Simulation summary

crystal, case, theory, remark, result
cubic zinc-blende Al0.75Sc0.25N with Si substituted on 18.8% of the cation sites and 6.25% of the cation sites left vacant for charge compensation, "zero external stress, random alloy modelled by one Al24Sc12Si9N48 SQS", r²SCAN+rVV10, -, average AIM (Bader) charge of Al 2.49 e; average AIM (Bader) charge of Sc 1.89 e; average AIM (Bader) charge of Si 3.13 e; average AIM (Bader) charge of N -2.30 e
"P21/c-phase Hf0.5Zr0.5O2 with 12.5% of cation sites Al, 6.25% of cation sites Ce and 3.12% of O sites vacant to compensate charge", "zero external stress, random alloy modelled by one Hf13Zr13Al4Ce2O62 SQS", r²SCAN+rVV10, -, average AIM (Bader) charge of Al 2.59 e; average AIM (Bader) charge of Hf 2.71 e; average AIM (Bader) charge of Zr 2.68 e; average AIM (Bader) charge of Ce 2.39 e; average AIM (Bader) charge of O -1.38 e
w-AlN:In with In at 16.7% of cation sites, "zero external stress, random alloy modelled by one Al40In8N48 SQS", r²SCAN+rVV10, -, average AIM (Bader) charge of Al 2.50 e; average AIM (Bader) charge of In 1.55 e; average AIM (Bader) charge of N -2.34 e
w-AlN:B with B at 6.25% of cation sites, "zero external stress, random alloy modelled by one Al45B3N48 SQS", r²SCAN+rVV10, -, average AIM (Bader) charge of Al 2.50 e; average AIM (Bader) charge of B 2.19 e; average AIM (Bader) charge of N -2.48 e
"polar orthorhombic (Pca21) HfO2 with Al on 12.5% of the cation sites, Ti on 6.25% of the cation sites and compensating vacancies on 3.12% of the O sites", "stress-free, one quasi-random Hf26Al4Ti2O62 cell", r²SCAN+rVV10, the polar phase is strongly distorted, average AIM (Bader) charge of Al 2.59 e; average AIM (Bader) charge of Hf 2.72 e; average AIM (Bader) charge of Ti 2.34 e; average AIM (Bader) charge of O -1.38 e
"layered hexagonal phase of AlN containing calcium at 8.33% and germanium at 8.33% of the cation sites, constrained to stay flat", "zero external stress, random alloy modelled by one Al40Ca4Ge4N48 SQS", r²SCAN+rVV10, -, average AIM (Bader) charge of Al 2.52 e; average AIM (Bader) charge of Ca 1.38 e; average AIM (Bader) charge of Ge 2.12 e; average AIM (Bader) charge of N -2.39 e
"zinc and silicon co-doped AlN, rocksalt phase, at 12.5% and 12.5% of the cation sites, respectively", "zero external stress, random alloy modelled by one Al36Zn6Si6N48 SQS", r²SCAN+rVV10, -, average AIM (Bader) charge of Al 2.54 e; average AIM (Bader) charge of Si 3.14 e; average AIM (Bader) charge of Zn 1.22 e; average AIM (Bader) charge of N -2.45 e
wurtzite Al0.75Sc0.25N:Hf with 6.25% cation-site substitution and 2.08% of cation sites vacant for charge compensation, "(0001) film, ε_xx = ε_yy = -1%, single SQS cell (Al32Sc12Hf3N48)", r²SCAN+rVV10, -, average AIM (Bader) charge of Al 2.50 e; average AIM (Bader) charge of Sc 1.88 e; average AIM (Bader) charge of Hf 2.35 e; average AIM (Bader) charge of N -2.28 e
non-polar orthorhombic (Pbcn) HfO2 with Al on 18.8% of the cation sites and compensating vacancies on 4.69% of the O sites, "stress-free, one quasi-random Hf26Al6O61 cell", r²SCAN+rVV10, -, average AIM (Bader) charge of Al 2.59 e; average AIM (Bader) charge of Hf 2.72 e; average AIM (Bader) charge of O -1.42 e
antipolar Pbca HfO2 co-doped with 3.12% Al and 3.12% Gd on the cation sublattice and charge-compensated by 1.56% vacancies on the O sublattice, "zero external stress, random alloy modelled by one Hf30AlGdO63 SQS", r²SCAN+rVV10, -, average AIM (Bader) charge of Al 2.59 e; average AIM (Bader) charge of Hf 2.73 e; average AIM (Bader) charge of Gd 2.21 e; average AIM (Bader) charge of O -1.37 e
"polar orthorhombic (Pca21) HfO2 with Al on 6.25% of the cation sites and compensating vacancies on 1.56% of the O sites, with the dopants filling adjacent cation planes in turn, normal to the polar phase's b axis", "stress-free, Hf30Al2O63 cell", r²SCAN+rVV10, -, average AIM (Bader) charge of Al 2.59 e; average AIM (Bader) charge of Hf 2.73 e; average AIM (Bader) charge of O -1.38 e
"layered hexagonal phase of AlN containing zinc at 8.33% and tantalum at 4.17% of the cation sites, constrained to stay flat", "zero external stress, random alloy modelled by one Al42Zn4Ta2N48 SQS", r²SCAN+rVV10, -, average AIM (Bader) charge of Al 2.52 e; average AIM (Bader) charge of Zn 1.16 e; average AIM (Bader) charge of Ta 2.56 e; average AIM (Bader) charge of N -2.41 e
layered hexagonal (held flat) AlN with Hf on 18.8% of the cation sites and compensating vacancies on 6.25% of the cation sites, "stress-free, one quasi-random Al36Hf9N48 cell", r²SCAN+rVV10, -, average AIM (Bader) charge of Al 2.52 e; average AIM (Bader) charge of Hf 2.37 e; average AIM (Bader) charge of N -2.33 e
w-AlN:Gd with Gd at 8.33% of cation sites, "(0001) film, ε_xx = ε_yy = +1%, single SQS cell (Al44Gd4N48)", r²SCAN+rVV10, -, average AIM (Bader) charge of Al 2.49 e; average AIM (Bader) charge of Gd 1.88 e; average AIM (Bader) charge of N -2.44 e
HfO2 in the centrosymmetric orthorhombic Pbcn structure with aluminum substituting for 6.25% of the cations and fluorine for 3.12% of the anions, "zero external stress, random alloy modelled by one Hf30Al2O62F2 SQS", r²SCAN+rVV10, -, average AIM (Bader) charge of Al 2.61 e; average AIM (Bader) charge of Hf 2.74 e; average AIM (Bader) charge of O -1.38 e; average AIM (Bader) charge of F -0.86 e
wurtzite AlN with 12.5% Zn on the cation sublattice compensated by V_N on 4.17% of N sites, "zero external stress, random alloy modelled by one Al42Zn6N46 SQS", r²SCAN+rVV10, -, average AIM (Bader) charge of Al 2.50 e; average AIM (Bader) charge of Zn 1.01 e; average AIM (Bader) charge of N -2.41 e
polar orthorhombic (Pca21) ZrO2 with Al on 6.25% of the cation sites and compensating vacancies on 1.56% of the O sites, "clamped to the polar phase's (111) plane at +2% biaxial strain, in its own lowest orientation, one quasi-random Zr30Al2O63 cell", r²SCAN+rVV10, the best-oriented polar phase is strongly distorted, average AIM (Bader) charge of Al 2.59 e; average AIM (Bader) charge of Zr 2.69 e; average AIM (Bader) charge of O -1.36 e
w-Al0.75Sc0.25N:La with La at 16.7% of cation sites, "(0001) film, ε_xx = ε_yy = 0%, single SQS cell (Al28Sc12La8N48)", r²SCAN+rVV10, -, average AIM (Bader) charge of Al 2.48 e; average AIM (Bader) charge of La 1.80 e; average AIM (Bader) charge of Sc 1.88 e; average AIM (Bader) charge of N -2.21 e
sphalerite-structure Al0.75Sc0.25N:Ga (8.33 at.% of cations), "zero external stress, random alloy modelled by one Al32Sc12Ga4N48 SQS", r²SCAN+rVV10, -, average AIM (Bader) charge of Al 2.48 e; average AIM (Bader) charge of Sc 1.87 e; average AIM (Bader) charge of Ga 1.61 e; average AIM (Bader) charge of N -2.26 e
wurtzite Al0.67Sc0.33N with Ga on 16.7% of the cation sites, "(0001) film at +3% biaxial strain, one quasi-random Al24Sc16Ga8N48 cell", r²SCAN+rVV10, -, average AIM (Bader) charge of Al 2.49 e; average AIM (Bader) charge of Sc 1.90 e; average AIM (Bader) charge of Ga 1.63 e; average AIM (Bader) charge of N -2.15 e
zinc blende AlN with Sr on 16.7% of the cation sites and Zr on 16.7% of the cation sites, "stress-free, one quasi-random Al32Sr8Zr8N48 cell", r²SCAN+rVV10, -, average AIM (Bader) charge of Al 2.47 e; average AIM (Bader) charge of Zr 2.24 e; average AIM (Bader) charge of Sr 1.42 e; average AIM (Bader) charge of N -2.26 e
ZB AlN containing 12.5% magnesium and 12.5% titanium (cation basis), "zero external stress, random alloy modelled by one Al36Mg6Ti6N48 SQS", r²SCAN+rVV10, -, average AIM (Bader) charge of Al 2.49 e; average AIM (Bader) charge of Ti 2.02 e; average AIM (Bader) charge of Mg 1.69 e; average AIM (Bader) charge of N -2.33 e
layered hexagonal (held flat) AlN with Mg on 16.7% of the cation sites and Ti on 16.7% of the cation sites, "stress-free, one quasi-random Al32Mg8Ti8N48 cell", r²SCAN+rVV10, -, average AIM (Bader) charge of Al 2.52 e; average AIM (Bader) charge of Mg 1.71 e; average AIM (Bader) charge of Ti 2.06 e; average AIM (Bader) charge of N -2.31 e
layered hexagonal (held flat) Al0.75Sc0.25N with P on 8.33% of the anion sites, "zero external stress, random alloy modelled by one Al36Sc12P4N44 SQS", r²SCAN+rVV10, -, average AIM (Bader) charge of Al 2.50 e; average AIM (Bader) charge of Sc 1.85 e; average AIM (Bader) charge of N -2.36 e; average AIM (Bader) charge of P -2.09 e
"Y-substituted Al0.83Sc0.17N in the layered hexagonal phase, kept flat, with Y at 8.33% cation-site occupancy", "zero external stress, random alloy modelled by one Al36Sc8Y4N48 SQS", r²SCAN+rVV10, -, average AIM (Bader) charge of Al 2.51 e; average AIM (Bader) charge of Y 1.94 e; average AIM (Bader) charge of Sc 1.88 e; average AIM (Bader) charge of N -2.36 e
"Al+Ta co-substituted HfO2 with the tetragonal P42/nmc structure (cation-site fractions: 3.12% Al, 3.12% Ta)", "zero external stress, random alloy modelled by one Hf30AlTaO64 SQS", r²SCAN+rVV10, "the tetragonal cell is distorted, and is tetragonal only on average", average AIM (Bader) charge of Al 2.59 e; average AIM (Bader) charge of Hf 2.73 e; average AIM (Bader) charge of Ta 3.03 e; average AIM (Bader) charge of O -1.37 e
Al0.75Sc0.25N in the rock-salt (B1) structure with O replacing 12.5% of the anions and 4.17% of the cation sites left vacant for charge compensation, "zero external stress, random alloy modelled by one Al34Sc12N42O6 SQS", r²SCAN+rVV10, -, average AIM (Bader) charge of Al 2.53 e; average AIM (Bader) charge of Sc 1.91 e; average AIM (Bader) charge of N -2.36 e; average AIM (Bader) charge of O -1.65 e
"B-substituted AlN in the layered hexagonal phase, kept flat, with B at 4.17% cation-site occupancy", "+1% biaxial strain relative to the wurtzite phase's (0001) plane, one Al46B2N48 SQS cell", r²SCAN+rVV10, -, average AIM (Bader) charge of Al 2.53 e; average AIM (Bader) charge of B 2.30 e; average AIM (Bader) charge of N -2.52 e
wurtzite AlN with 16.7% Ca and 16.7% Hf on the cation sublattice, "(0001) film, ε_xx = ε_yy = -2%, single SQS cell (Al32Ca8Hf8N48)", r²SCAN+rVV10, -, average AIM (Bader) charge of Al 2.49 e; average AIM (Bader) charge of Ca 1.42 e; average AIM (Bader) charge of Hf 2.29 e; average AIM (Bader) charge of N -2.28 e
wurtzite AlN with 4.17% Be and 4.17% Ge on the cation sublattice, "zero external stress, random alloy modelled by one Al44Be2Ge2N48 SQS", r²SCAN+rVV10, -, average AIM (Bader) charge of Al 2.50 e; average AIM (Bader) charge of Be 1.73 e; average AIM (Bader) charge of Ge 2.07 e; average AIM (Bader) charge of N -2.45 e
antipolar Pbca ZrO2 co-doped with 3.12% Al and 3.12% Sc on the cation sublattice and charge-compensated by 1.56% vacancies on the O sublattice, "zero external stress, random alloy modelled by one Zr30AlScO63 SQS", r²SCAN+rVV10, -, average AIM (Bader) charge of Al 2.59 e; average AIM (Bader) charge of Zr 2.69 e; average AIM (Bader) charge of Sc 2.14 e; average AIM (Bader) charge of O -1.35 e
wurtzite AlN with 25% Mg and 25% Si on the cation sublattice, "zero external stress, random alloy modelled by one Al24Mg12Si12N48 SQS", r²SCAN+rVV10, -, average AIM (Bader) charge of Al 2.50 e; average AIM (Bader) charge of Mg 1.70 e; average AIM (Bader) charge of Si 3.14 e; average AIM (Bader) charge of N -2.46 e